DFT results

compound, symmetry, case, theory, remark, result
OsAl, Pm-3m, "vacancy-assisted platinum migration, occupying the Os lattice site, associated with a missing Os atom", r2SCAN, this method missed its lab check; an upper bound, activation energy of diffusion at a fixed vacancy concentration 2.90 eV
0.25 ML O(fcc)/Ir(111)-(2×2), -, "F atom (bonded to S; F-S 1.57 Å; one of 2 alike) of intact adsorbed SF4, 0.98 nm⁻² coverage", r2SCAN on r2SCAN+rVV10 geometries, "at best metastable, as a reacted form is lower", "F Bader charge (ground state) -0.65 e; Bader charge on F in the core-hole state, including the charge of the hole 0.01 e; extra electrons in the adsorbate's Bader volumes with the core hole relative to the ground state (overestimate of charge transfer) 0.69; range of initial-state F 1s core-level shifts among like atoms (max − min) 0.11 eV"
gas-phase dissociation VCl3(NEt2)⁻ → VCl2(NEt2) + Cl⁻, -, -, ωB97M-V//ωB97X-D3(BJ), not checked against measurements; a structure keeps a stray imaginary mode, dissociation energy at 0 K 2.64 eV
unsupported (100) nanosheet comprising 6 cationic layers of orthorhombic Pca21-Hf0.5Zr0.5O2, -, "c as polar axis, alternating Hf and Zr planes, 1×2 cell, no passivation, 1 Ca for Hf with 1 O vacancy per cell of 51 Å², dopants in the sub-surface cation layer at the face lower in vacuum level before doping", r2SCAN+rVV10, not checked against measurements; includes a move of the O vacancy to the surface, "E_sol(Ca) per Ca, rocksalt CaO absorbed, monoclinic HfO2 expelled 0.669 eV per Ca; doping-induced change in the vacuum-level step (face with the higher undoped vacuum level minus face with the lower) 0.11 eV"
Mg in place of one Si atom 2.8 Å below the Si/Ti-terminated C54-TiSi2(131) surface, -, axes a < b < c, RPBE on rescaled rev-vdW-DF2 geometries, the same calculation in rev-vdW-DF2 missed its lab check on pure metals, formation energy of substitutional Mg on the Si site (referenced to the elemental solids) 1.50 eV; segregation energy relative to the equivalent site 4.6 Å below the surface (negative if this site is favored) -0.05 eV
polar o-ZrO2 co-doped with cation-site Y (6.25%) and anion-site H (3.12%), -, "stress-free, single Zr30Y2O62H2 special quasirandom structure, lowest-barrier path found without constraints for polarization reversal in 32 formula units", HSE06 on r2SCAN+rVV10 geometries, -, calculated energy band gap (at the transition state) 5.58 eV
gallium(III) phosphide (GaP), F-43m, "In on Ga's site at the P core of the Lomer edge dislocation, Burgers vector 1/2⟨110⟩, line along ⟨110⟩, glide plane (001), core structure: 5/7 ring, one defect per 15.4 Å of line", r2SCAN, the crystal between the cell's cores is strongly sheared, "nearest-neighbour distance of In in the bulk, charge state 0 2.50 Å; Lowdin charge of In, bulk defect in charge state 0 0.32 e; defect-induced volume change upon relaxation in the bulk, charge 0 10.0 Å³"
Zn-doped anatase TiO2 (1 Zn substituting for Ti and 1 interstitial Zn per 16 formula units), -, "Pmm2 symmetry, lowest in energy of the configurations tested, relaxed at zero stress, axes as in ideal anatase (a ≤ b)", LDA, "the same calculation in r2SCAN+rVV10 missed its lab check; functionals give different space groups; the cell is polar, so this may be a frozen ferroelectric's response", soft-mode wavenumber along a 54 1/cm; soft-mode frequency along the b axis 220 1/cm; soft-mode frequency ω_s in the c direction 328 1/cm; soft-mode share of the a-axis lattice permittivity 0.31; relative contribution of the soft mode to the lattice dielectric constant along b 0.16; proportion of the ionic dielectric response along c arising from the soft phonon 0.17
rhombohedral barium titanium oxide, R3m, gold-on-titanium substitution (Au_Ti), r2SCAN with HSE06 band edges, a charge may not be stable, "zero-phonon transition energy for electron capture by the q = 0 defect 2.08 eV; lattice relaxation energy for electron capture by the 0 charge state 1.13 eV; average phonon energy for electron capture in charge state 0 70 meV; S (Huang–Rhys, lower bound) for e⁻ capture at q = 0 16.3; classical activation energy for non-radiative electron capture by a centre of charge 0 0.20 eV; full width at half maximum of the emission band at 300 K for electron capture at charge 0 0.71 eV"
the reaction Rh(CH2CHCHCH2)(Cp)* → Rh(Cp)* + CH2CHCHCH2* on Rh(111) precovered with 5.7 NH per nm², -, 1.57 nm² cell, optB88-vdW//rev-vdW-DF2, "the same calculation in rev-vdW-DF2 missed its lab check on clean surfaces' barriers; the barrier may be too high, as the path starts above the reactants' lowest state; the saddle has no imaginary mode on a rigid slab; DFT didn't follow the whole path", E_TS − E(gas-phase reactant) -0.23 eV
zinc blende gallium(III) arsenide, F-43m, "vacancy on the gallium sublattice next to a selenium-on-arsenic substitution (V_Ga–Se_As), charge -1, spin 1/2, about Cs symmetry, nucleus: Ga with 4 As at 2.43 to 2.48 Å, 2.43 Å from the atom with the most spin, mean of 2 alike", PBEsol on HSE06 geometries, probably depends on the cell's size, ∫(ρ↑ − ρ↓) dV over the atom's Voronoi cell 0.009 electrons
amorphous HfO2 on an amorphous InGa3Zn2O8 substrate, -, "O atom (bonded to 1 H at 0.96 Å, 1 Zn at 1.99 Å, 1 In at 2.17 Å and 1 Hf at 2.36 Å; bonded to the added H; 0.1 Å into the amorphous InGa3Zn2O8 from the interface) at a Ga vacancy with added 2 H (charge +2; spin moment 1 μB; 2.3 Å into the amorphous InGa3Zn2O8 from the interface) in a stack", HSE06 ΔSCF, atoms' shifts narrowly missed their lab check; one small model of the interface; the mean of any spin-split line; includes a wider rearrangement of the stack; an unsure alignment; atoms move off their sites; the passivant doesn't stay bonded at the defect, O 1s binding energy shift with respect to the same atom without the defect 2.43 eV
polar orthorhombic (Pca21) ZrO2 with Ga on 6.25% of the cation sites and compensating vacancies on 1.56% of the O sites, -, "clamped to the polar phase's (111) plane at -1% biaxial strain, in its own lowest orientation, one quasi-random Zr30Ga2O63 cell", HSE06 on r2SCAN+rVV10 geometries, not checked against measurements; the polar phase is strongly distorted; the best-oriented polar phase is strongly distorted, "highest occupied level relative to that of the polar Pca2_1 film, aligned at the anions 0.00 eV; ΔE_C relative to the polar Pca21 film (aligned at the anions) 0.00 eV"
"the aqueous cleavage of the Si-Si bond of Si(OH)2-Si on an edge of a ten-atom cage cut from silicon and capped with H, as on a (100) face (a cluster model of silicon) by water (helped by H3PO4)", -, "3 further explicit waters, etchant at 1 mol/L, associative path", ωB97M-V/SMD//B3LYP-D4, this method missed its lab check, gas-phase electronic energy term in the Gibbs free energy barrier ΔG‡ at 25 °C 21.3 kJ mol⁻¹; contribution of implicit solvation to the free energy of activation at 25 °C 3.3 kJ mol⁻¹; vibrational zero-point term in the activation Gibbs energy at T = 25 °C -0.3 kJ mol⁻¹; thermal enthalpy part of the Gibbs energy barrier at 25 °C -3.2 kJ mol⁻¹; -TΔS term in the Gibbs free energy barrier at 25 °C 65.0 kJ mol⁻¹
"Bi interstitial in hydrogenated amorphous silicon nitride (a-SiN:H, 20 at.% H)", -, "in the +2 charge state, mean over the most stable site of each cell", r2SCAN, this method missed its lab check; the glass is a bond-switching model; the guest binds to a flaw of the glass in some cells, distance from Bi to its nearest neighbor 2.34 Å
cubic Y2O3, Ia-3, "In migration by the vacancy mechanism, path: the lowest for long-range travel, on Y's site, paired with a vacancy of Y, charge -3", r2SCAN, not checked against measurements, migration energy barrier 2.43 eV
"gallium-doped Hf0.75Zr0.25O2, monoclinic P21/c polymorph, 12.5% cation-site substitution, 3.12% of O sites vacant as compensation", -, "zero pressure, one Hf21Zr7Ga4O62 SQS", r2SCAN+rVV10, -, ECN of Ga 5.2; mean interatomic distance from Ga to its bonded neighbors 1.970 Å; ECN of Hf 6.4; mean interatomic distance from Hf to its bonded neighbors 2.109 Å; ECN of Zr 6.5; mean interatomic distance from Zr to its bonded neighbors 2.132 Å
individual Nb atom on a free-standing 1H-MoSe2 monolayer in which O occupies one Se site of the upper Se plane, -, -, r2SCAN+rVV10, "this method missed its lab check; at its deepest site the atom has taken the place of one Mo, which it pushed off; a lower state that displaces an atom of the sheet isn't counted", "adsorption energy at the most stable site, relative to the isolated atom (positive = bound) 3.73 eV; E_f at the lowest-energy site (μ_Nb = bulk Nb) 3.04 eV; energy change from an adatom on the pristine sheet to the most stable site -1.53 eV"
a-InGaZnO (In:Ga:Zn = 3:1:2), -, "O atom (bonded to 1 In and 2 Ga; 3.41 Å from the defect) at interstitial H (charge -1; as H on metal; nearest metals Zn at 1.6 Å, Zn at 1.8 Å, Zn at 3.0 Å, Zn at 3.6 Å and Ga at 3.7 Å)", r2SCAN, such values missed their lab check; a learned potential made the glass; usually not the lowest form at this charge; includes a lasting rearrangement of the glass, ¹⁷O quadrupole coupling constant (C_Q) 5.11 MHz; EFG asymmetry parameter η 0.80
a bilayer of ZrSSe (Se-Zr-S from the bottom) on GaSe in AbbA BcA stacking, -, "sites lettered from the bottom, anions in capitals, strained to a common lattice", optB86b-vdW, not checked against measurements, VBM energy with the top-side vacuum level set to zero -5.899 eV; conduction band edge E_c relative to the vacuum level on the upper side -5.277 eV
zinc blende indium(III) phosphide, F-43m, "vacancy on the indium sublattice next to a silicon-on-indium substitution (V_In–Si_In), charge -1, spin 1/2, about C1 symmetry, nucleus: In with 4 P at 2.55 to 2.57 Å, 2.56 Å from the atom with the most spin", HSE06, the isotropic part lacks core polarization, isotropic hyperfine coupling constant a_iso for ¹¹⁵In -93.6 MHz; ¹¹⁵In anisotropic HF coupling A_aniso (A∥ = A_iso + 2A_aniso) -2.19 MHz
bixbyite indium sesquioxide, Ia-3, "titanium-on-indium substitution next to a carbon-on-oxygen substitution (Ti_In–C_O), charge +2, C1 symmetry, local vibrational mode: the 2nd highest of 2, mainly a stretch of Ti-C", RPBE at r2SCAN's lattice, "its lab check passed, but had no case like this", harmonic wavenumber ν̃ 690 1/cm
the reaction SiH3N(CH3)2* → SiH2N(CH3)2* + H* on Si-terminated Mo3Si(110) precovered with 17.7 Mo per nm², -, 1.35 nm² cell, harmonic transition-state theory on r2SCAN+rVV10//rev-vdW-DF2, "the same calculation in rev-vdW-DF2 missed its lab check on clean surfaces' barriers; it may split as it lands; the saddle is mainly another motion than the bond's breaking; may be too fast, as any rise to the separated fragments isn't counted", log₁₀ of the forward rate constant k_f (s⁻¹) at 200 °C 9.4; log₁₀ of the forward rate constant k_f (s⁻¹) at 300 °C 10.0; log₁₀ of the forward rate constant k_f (s⁻¹) at 400 °C 10.4
β-ZrF4(100) plus one ZrF4 formula unit, -, "reaction Zr* + 4 F* + 2 H2O(g) → ZrF2(OH)2(g) + 2 HF(g) at the added Zr atom (originally bonded to 6 F), cell area 1.54 nm²", ωB97M-V//r2SCAN+rVV10, r2SCAN+rVV10 missed its lab check on which materials etch, ΔE_overall per atom removed 3.05 eV